First-principles data

## NH4ZrF5·H2O (space group P21/c)
r²SCAN+rVV10 results
formation energy from the elements: -2.13 eV/atom
experiment: NH4ZrF5(H2O) (phase not stated): formation enthalpy -652 kcal/mol

## CaYAlO4 (space group I4mm)
r²SCAN shifted to the HSE06 gap results
ordinary index no at 589 nm (E ⊥ c): 1.90
index of refraction along c at a wavelength of 589 nm: 1.94
experiment: CaYAlO4 (I4/mmm): refractive index 1.9077 (at 589 nm, middle principal value)

## La3Co7C2 (space group R-3m)
r2SCAN results
average volume per atom: 13.5 A^3/atom

## Ti3Ni4Bi2Sb2 (space group I-42m)
r2SCAN results
magnitude of the Bi quadrupole coupling constant: 231 MHz
position of the highest-frequency peak in the bismuth NQR spectrum: 38.4 MHz
Vzz at the Sb nucleus: -6.53 ×10²¹ V/m²
EFG asymmetry parameter η at the Sb site: 0.74
magnitude of the Sb quadrupole coupling constant: 85.8 MHz
position of the highest-frequency peak in the antimony NQR spectrum: 23.7 MHz